Calculated properties

(3-1-20) Ru surface (space group P63/mmc, #194), unreconstructed stepped surface, (10-10) terraces with closely spaced top two planes, PBEsol minimum-energy edge termination with 7-fold coordinated Ru as its least coordinated atom by LDA on rescaled PBEsol geometries (remark: not checked against measurements) => surface energy 4.00 J/m2
vacuum-separated HfO2 (100) slab containing 4 cation planes and constructed from the non-centrosymmetric orthorhombic structure (space group Pca2_1), polar axis along c, 2 O per surface replaced by 2 F each, per 25 Å² cell by PBEsol on r2SCAN+rVV10 geometries (remark: not checked against measurements) => surface energy (mean of both faces, relative to the crystal and free HF and H2O at 0 K) -1.01 J/m2, energy relative to the bulk monoclinic (P21/c) phase and free HF and H2O at 0 K -339.7 meV per cation, energy of the crystal that it was cut from relative to the bulk monoclinic (P21/c) phase 60.0 meV per cation, energy change from the bare film (per O replaced by 2 F, taking up HF and giving off H2O, negative if favorable) -2.058 eV, magnitude of the difference between its faces' vacuum levels 0.00 eV
vacuum-separated ZrO2 (110) slab containing 8 cation planes and constructed from the non-centrosymmetric orthorhombic structure (space group Pca2_1), polar axis ∥ c, double-sided H2O adsorption at 3 per 37 Å² per face by r2SCAN on r2SCAN+rVV10 geometries (remark: the same calculation in r2SCAN+rVV10 missed its lab check) => surface energy (mean of both faces, relative to the crystal and free H2O at 0 K) -0.37 J/m2, energy change from the bare film (per H2O taken up, negative if favorable) -1.562 eV
slab model of the antipolar orthorhombic Pbca Hf0.5Zr0.5O2 (010) surface (free-standing, 6 cation layers), Miller indices referred to a 10.0 × 5.2 × 5.1 Å cell, alternating Hf and Zr planes, under -1.5% biaxial strain, clean surfaces by LDA on r2SCAN+rVV10 geometries (remark: not checked against measurements) => surface energy (mean of both faces, relative to the equally strained crystal) 2.05 J/m2, energy relative to the bulk monoclinic (P21/c) phase without strain 549.9 meV per cation, energy of the equally strained crystal that it was cut from relative to the bulk monoclinic (P21/c) phase without strain 24.5 meV per cation, magnitude of the difference between its faces' vacuum levels 0.19 eV